Calculated properties

[r2SCAN+rVV10] hydroxylated α-Al2O3(0001), with 15.3 bridging OH per nm², O atom (in Cl3HOW; bonded to H and W; accepting an H bond from O) of the adsorbed product of the step O-WCl4* + H2O → O-WCl3(OH)* + HCl (earlier: WCl5 binds at O-H and loses Cl as HCl), coverage 0.73 per nm² (remark: the product may have lower forms): internuclear distance of the oxygen-hydrogen bond = 0.97 Å, internuclear distance of the oxygen-tungsten bond = 1.91 Å, accepted H-bond length (H···acceptor, O donor) = 2.01 Å, height along the surface normal, measured from the adsorbate-free slab's topmost heavy atom = 2.3 Å
[r2SCAN+rVV10] hydroxylated (0001) surface of wurtzite ZnO with 5.6 bridging OH groups per nm², surface O atom (bonded to H and Zn; accepting an H bond from O; 0.2 Å above the adsorbate-free surface's top heavy atom) beside the adsorbed product of the step O-H* + SnBr4 → O-SnBr3* + HBr, at a coverage of 0.92/nm² (remark: the slab has an unscreened polarization field; the product may have lower forms): internuclear distance of the oxygen-hydrogen bond = 0.96 Å, internuclear distance of the oxygen-zinc bond = 1.97 Å, accepted H-bond length (H···acceptor, O donor) = 1.60 Å
[r2SCAN+rVV10] amorphous HfO₂ surface at a coverage of 6.7 OH per nm², surface O atom (bonded to H and Hf, and to Hf of the adsorbate; accepting an H bond from O; 2.1 Å below the adsorbate-free surface's top heavy atom) beside the adsorbed product of the step O-Hf(NMe2)3* + H2O → O-Hf(NMe2)2(OH)* + HNMe2 (earlier: Hf(NMe2)4 binds at O-H and loses NMe2 as HNMe2), at a coverage of 0.84/nm² (remark: one small patch, and a learned potential made the glass; the product may have lower forms): internuclear distance of the oxygen-hydrogen bond = 0.97 Å, internuclear distance of the oxygen-hafnium bond = 2.27 Å, O–Hf(ads) bond length = 2.18 Å, accepted H-bond length (H···acceptor, O donor) = 1.83 Å
[r2SCAN+rVV10] amorphous InGaZnO₄ surface at a coverage of 6.9 OH per nm², O atom (in ClH2OSi; bonded to H and Si; donating an H bond to O) of the adsorbed product of the step O-SiHCl2* + H2O → O-SiHCl(OH)* + HCl (earlier: SiHCl3 binds at O-H and loses Cl as HCl), at a coverage of 0.86/nm² (remark: one small patch, and a learned potential made the glass; the surface is metastable, as it has a lower form; the product may have lower forms): internuclear distance of the oxygen-hydrogen bond = 0.99 Å, internuclear distance of the oxygen-silicon bond = 1.60 Å, hydrogen-bond distance from the donated H to the O acceptor = 1.65 Å, height along the surface normal, measured from the adsorbate-free slab's topmost heavy atom = 1.3 Å
[r2SCAN+rVV10] trimethylsilylated α-cristobalite SiO₂(101) (2.4 OSiMe3/nm², 2.4 OH/nm²), surface O atom (bonded to H and Si, and to B of the adsorbate; 3.3 Å below the adsorbate-free surface's top heavy atom) beside intact adsorbed BH3, at a coverage of 0.61/nm² (remark: one of several forms of this termination; at best metastable, as a reacted form is lower): internuclear distance of the oxygen-hydrogen bond = 0.97 Å, internuclear distance of the oxygen-silicon bond = 1.68 Å, O–B(ads) bond length = 1.68 Å
[r2SCAN+rVV10] hydroxylated bixbyite Y₂O₃(111) surface with 3.1 bridging OH groups per nm², surface O atom (bonded to H and 2 Y; donating an H bond to O; 0.1 Å above the adsorbate-free surface's top heavy atom) beside reacted acetylacetone (enol) (split into C5H7O2 (on Y) and H (on O)), at a coverage of 0.52/nm² (remark: other products may be lower): internuclear distance of the oxygen-hydrogen bond = 0.96 Å, shortest O–Y bond length = 2.31 Å, length of the longest oxygen–yttrium bond = 2.34 Å, hydrogen-bond distance from the donated H to the O acceptor = 1.96 Å